Calculated properties

[r²SCAN] MgAuIn (F-43m): ρ_calc = 8.33 g/cm³, energy relative to competing phases = -37 meV per atom, crystal binding energy relative to isolated atoms = 2.97 eV/atom, density of states at the Fermi level = 0.38 per eV per atom